Simulation summary

Formula & Symmetry & System & Theory & Remark & Electron work function [eV] \\
\hline
MgY$_{2}$Sc & P4mm, #99 & (110) face, 7.4 Å slab & r2SCAN+D3(BJ)-ATM & - & 3.10 \\
Sc$_{4}$TiN$_{4}$ & I4/m, #87 & (100) face, 7.0 Å slab & WC & - & 2.16 \\
ZrAgAl & P$\bar{6}$m2, #187 & (11$\bar{2}$0) face, 11.2 Å slab & MS-B86bl & - & 4.10 \\
Zr$_{4}$FeAg & - & (110)-oriented slab, ≈9 Å thick, Zr → Hf substitution at the outermost Zr sites & DFT-PBEsol & - & 3.37 \\
Ta$_{2}$NbGa$_{2}$ & P4/mbm, #127 & (100) face, 3.4 Å slab & WC & - & 4.24 \\
CaAg$_{2}$ZnF$_{8}$ & C2/m, #12 & (010) face, 10.3 Å slab & DFT-PBEsol & - & 7.08 \\
Mn$_{4}$AlSnC$_{2}$ & P$\bar{6}$m2, #187 & (11$\bar{2}$0) face, 7.3 Å slab & HISS & not the ground state; doubtful & 4.15 \\
Ir3Rh & - & (111) film, about 9 Å thick, with Zr for the outermost Rh & DFT (r2SCAN) & - & 4.67 \\
BaPb$_{3}$ & R$\bar{3}$m, #166 & (0001) face, 14.3 Å slab & optB88-vdW & - & 3.33 \\
TaVSi & P4/nmm, #129 & (100) face, 8.8 Å slab & DFT (r2SCAN) & - & 4.37 \\
BaMg$_{2}$AgZn & I4mm, #107 & (100) face, 4.6 Å slab & DFT (r2SCAN) & - & 2.76 \\
TaRh$_{2}$Zn & I4/mmm, #139 & (100) face, 4.1 Å slab & r2SCAN+SOC & - & 4.69 \\
PtSi & - & (101) film, about 8 Å thick, with Co for the outermost Pt & DFT (r2SCAN) & - & 4.22 \\
NbPd$_{4}$ & I4/m, #87 & (100) face, 6.2 Å slab & vdW-DF3-opt2 & - & 4.82 \\
Rh$_{2}$In$_{2}$Sn & P4/mbm, #127 & (101) face, 11.4 Å slab & DFT (r2SCAN) & - & 4.49 \\
Y$_{3}$RhGa$_{3}$Sn$_{2}$ & - & (10$\bar{1}$0)-oriented slab, film thickness ~12 Å, plane indexed on the ordered lattice & DFT (r2SCAN) & - & 3.43 \\
Pt$_{2}$AgZn$_{2}$ & - & (100)-oriented slab, film thickness ~7 Å, plane indexed on the ordered lattice & hybrid DFT (HSE06) & - & 4.57 \\
Zr3O2 & R-3c & (10-11) surface, 6.9 Å film & MS-PBEl & - & 2.76 \\
Mo$_{2}$Pd$_{3}$ & - & (001)-oriented slab, thickness ≈ 10 Å, indexed as {100} in the underlying cubic cell & DFT (r2SCAN) & - & 4.19 \\
MgAu$_{4}$Zn$_{2}$Al & R$\bar{3}$m, #166 & (10$\bar{1}$0) face, 3.9 Å slab & DFT (r2SCAN) & - & 4.24 \\
IrCo2 & C2/m & (100) surface, 8.9 Å film & DFT (LDA) & - & 4.82 \\
MnCoPtGa & F$\bar{4}$3m, #216 & (110) face, 8.4 Å slab & DFT (r2SCAN) & - & 4.70 \\
rock-salt TmSb & - & (001) face, 12.2 Å slab & DFT-PBEsol & - & 4.49 \\
Ba$_{2}$Mn$_{3}$As$_{2}$O$_{2}$ & I4/mmm, #139 & (100) face, 3.9 Å slab & DFT-PBEsol & not the ground state & 2.67 \\
B19 TiAu & Pmma & (100) surface, 13.8 Å film & HSE12s & doubtful: the cells may be in different spin or electronic states, so their differences needn't come from the stated change & 4.00 \\
CaRuNiGa2 & I-4m2 & (100) surface, 6.2 Å film & hybrid DFT (HSE06) & - & 3.93 \\
La$_{2}$RuSi & R3m, #160 & (11$\bar{2}$0) face, 6.3 Å slab & optB88-vdW & - & 3.19 \\
Ag$_{2}$In & - & (001)-oriented slab, t$_{film}$ ≈ 12 Å, surface ∥ parent {0001}_hex, Au replacing the outermost In & BEEF-vdW & - & 4.84 \\
LuPdAl & P$\bar{6}$2m, #189 & (10$\bar{1}$0) face, 12.4 Å slab & DFT-PBEsol & - & 3.46 \\
ZrSeTe & - & bismuth replacing selenium in a sheet, site fraction 1/12 & DFT (LDA) & doubtful & 5.42 \\
Sc$_{2}$ZrIn & I4/mmm, #139 & (100) face, 6.6 Å slab & hybrid DFT (HSE06) & - & 3.33 \\
MnFeB$_{2}$ & Amm2, #38 & (010) face, 5.8 Å slab & DFT (r2SCAN) & - & 4.30 \\